platinum dialuminide (I4/mmm, #139), Ag substitutional on Pt, under +1% of biaxial strain in the (001) plane, 1 in 8 by DFT (PBEsol) => substitution energy 2.44 eV
(010)-oriented TiTaW2 surface (Cmm2, #35), 9.0 Å film by r2SCAN meta-GGA => calculated band gap 0.00 eV
MgCdZn2O4 (Cm, #8) by MACE-MPA-0 (machine-learned potential) => shear modulus (Hill average) 30.61 GPa, Young's modulus (Hill average) 83.79 GPa
zirconium triselenide, Cl substitutional on Se (4-fold site) in a sheet, 1 in 24 by DFT (PBEsol) (remark: doubtful) => work function 5.23 eV
Pt5S2Se8 (P-3m1, #164) by GFN1-xTB (tight binding) => density of states within about 0.4 eV of the Fermi level 0.335 states/eV per atom
Pt2S2SeTe (Cm, #8) by PET-OMat-S (machine-learned potential) (remark: doubtful: it relaxed to a cell whose proportions differ from the given one's by over 8%) => formation energy -0.36 eV per atom
(110)-oriented tetragonal strontium disilicide surface, 7.8 Å film by DFT (PBEsol) => surface energy 0.81 J/m²
GeSi9C4 (Cm, #8), neutral C monovacancy (site 4 of 4), 42-atom cell, from the pure elements by r2SCAN meta-GGA => formation energy 0.89 eV
Si7C (P-43m), B substituting for Si (next to 1 C), 1 in 28 by GFN1-xTB (tight binding) => density of states within about 0.4 eV of the Fermi level 0.281 states/eV per atom
Sc3Sb3Se2STe6, 2D sheet by SevenNet-0 (machine-learned potential) (remark: doubtful: the cell and its end members may not have kept one structure) => energy of mixing from ScSbSeTe2 and ScSbSTe2 as such sheets 0.282 meV/atom
Ba2CaHfZr2O9 (Amm2, #38) by DFT (PBEsol) (remark: doubtful: the cell and its end members may not have kept one structure) => energy of mixing from Ba2CaHf3O9 and Ba2CaZr3O9 in the Amm2 structure -0.566 meV/atom
(010)-oriented SnGeTe2 surface (Cm, #8), 4.3 Å film by CHGNet 0.3.0 (machine-learned potential) => surface energy 0.12 J/m²
(010)-oriented Si3Ge surface (Cc, #9), 13.5 Å film, hydrogen-capped by DFT (PBE) => surface energy relative to the bulk and H2 molecules 0.122 J/m²
TaMoSe2Te2 (P3m1, #156), Br substitutional on Te (next to 3 Ta), 1 in 8 by DFT-LDA => density of states within about 0.4 eV of the Fermi level 0.276 states/eV per atom
(010)-oriented In2AlPAs2 surface (Cm, #8), 8.4 Å film by PBEsol+D3(BJ) => ionization potential 5.15 eV
CrVO4-type iron vanadate, Sn substitutional on vanadium, 1 in 6 by DFT (PBE) (remark: not the ground state) => net spin moment of the cell 27 μB, largest spin moment on one atom 3.976 μB
W3MoSe8 (Pmm2, #25), neutral W monovacancy (site 3 of 3), 24-atom cell by PBE+D3(BJ) (remark: doubtful) => net spin moment of the cell 0.288 μB, largest spin moment on one atom 0.046 μB
In3AlB2P3Sb3 (P31m) by DFT (PBE) => mean electron effective mass 0.18 electron masses
ThCu2Si2 (I4/mmm), (100) surface, 8.2 Å film by r2SCAN meta-GGA => surface energy 1.73 J/m²
NiCu (Pm-3m, #221) by DFT-LDA => net magnetic moment 0.10 μB per atom
B2 FeCo, Al substitutional on Fe, 1 in 16 by PET-OMat-S (machine-learned potential) => substitution energy -1.12 eV
RuCoGeSi, slab cut parallel to the (100) plane, about 14 Å thick (on the ordered crystal's own axes), with Pd for the outermost Ge by DFT (PBEsol) => density of states within about 0.2 eV of the Fermi level 0.778 states/eV per atom, spin polarisation near the Fermi level -17.72 %, largest spin moment on one atom 1.155 μB
(100)-oriented TiW2 surface (C2/m, #12), 7.8 Å film by PET-OMat-S (machine-learned potential) => surface energy 2.78 J/m²
ZrSnO4 (Cmmm) by SevenNet-l3i5 (machine-learned potential) => volume 13.0 Å³ per atom